{"compound": "a free-standing (101) film of 3 cation layers cut from anatase (I41/amd) TiO2", "system": "bare", "method": "r2SCAN+rVV10", "remark": "not checked against measurements; these methods wrongly put other TiO2 phases below rutile", "energy relative to bulk rutile (P42/mnm) [meV per cation]": 327.0, "energy of the parent bulk crystal relative to bulk rutile (P42/mnm) [meV per cation]": -4.3}